Computed values

crystal, space group, system, method, result
Au₄SrAs₂, P4₂/mnm, "Au_As⁰, 28-atom cell", GGA-PBEsol, density of states N(E) averaged over approximately E_F ± 0.4 eV 0.328 states/eV per atom
ZnPtCoMn, F-43m, "Ga_Co, 1 in 8", GGA-PBEsol, density of states N(E) averaged over approximately E_F ± 0.4 eV 0.565 states/eV per atom; spin polarisation near the Fermi level 22.16 %; largest atomic spin magnetic moment 3.184 μB